Simulation summary

compound, symmetry, case, theory, remark, Fermi contact term for ⁶⁹Ga [MHz], "b(⁶⁹Ga) (axial hf term, A∥ = a + 2b) [MHz]"
gallium mononitride (GaN), -, "W_i center, charge +2, spin 1, about Cs symmetry, nucleus: Ga with 4 N at 1.92 to 1.97 Å, 3.29 Å from the atom with the most spin, mean of 2 alike", r2SCAN on HSE06 geometries, the isotropic part lacks core polarization; in a test radical the isotropic part was over 25% off the all-electron value, 19.9, 1.04
β-Ga2O3, C2/m, "Li on Ga's site next to interstitial H, charge +1, spin 1, on the Ga site with 4 O at a mean 1.84 Å, about Cs symmetry, nucleus: Ga with 6 O at 1.93 to 2.07 Å, 2.0 Å from the atom with the most spin, mean of 2 alike", PBEsol on HSE06 geometries, the isotropic part lacks core polarization, -29.4, -0.25